Computed values

[DFT-r2SCAN] Cd5Be3Se4Te4 (R3m): heat of formation = -0.54 eV atom⁻¹
[DFT-r2SCAN] Ti2V3CN4 (P-6m2): heat of formation = -1.13 eV atom⁻¹
[r2SCAN+SOC] La3Y3Zn3AlGa2 (Imm2): heat of formation = -0.47 eV atom⁻¹
[DFT-PBEsol] SrPd2As2 (I4/mmm): heat of formation = -0.79 eV atom⁻¹